We ran GGA-PBEsol on the band of the bend of OH bonded to Si (mixed with the motion of the slab's own bonds; Si-O stretch of OH bonded to Si; the 2nd highest in wavenumber of 3 such; one mode per cell) at the reacting site before the step O-H* + SiMe3(NMe2) → O-SiMe2(NMe2)* + CH4 on amorphous SiO₂ surface carrying 4.1 × 10¹⁴ OH/cm² (simulation cell of 1.5 nm²) (remark: such values missed their lab check in r2SCAN+rVV10; one small patch, and a learned potential made the glass; less sure, as it couples to atoms that were held) and found that its harmonic wavenumber is 853 cm-1.